Simulation summary

r²SCAN run on Lu7Pt3 in P63mc finished: magnetic moment per atom = 0.17 μB/atom
HSE run on BiAlO3 in Pcca finished: magnetic moment per atom = 0.00 μB/atom